Simulation summary

Within ωB97X-D3(BJ), gaseous Mg(iPr)2 (name: diisopropylmagnesium) is found to have a net atomic charge of magnesium in the Hirshfeld scheme of 0.64 e and a Hirshfeld charge on each isopropyl ligand of -0.32 e. Within ωB97X-D3(BJ), gaseous Mg(EtCp)(NH2)⁺ (doublet, cation of: amido(ethylcyclopentadienyl)magnesium) is found to have a net atomic charge of magnesium in the Hirshfeld scheme of 0.67 e, a Hirshfeld group charge of the ethyl-substituted Cp ligand of 0.01 e, a Hirshfeld charge of the amido ligand of 0.32 e, an integrated spin density on the Mg atom (Hirshfeld partitioning) of 0.03, a Hirshfeld spin population on the EtCp ligand of 0.02 and a Hirshfeld spin population of the amido group of 0.95.